According to HSE06, the C-Mg pair (CO–MgGa) in monoclinic Ga₂O₃ (in its lowest form at each charge) (remark: the pair may not be bound; a charge isn't stable at this strain; not checked against measurements) has a change in formation energy at -2% biaxial strain in the (001) plane (charge -1, Fermi level at the valence band top) of 626 meV.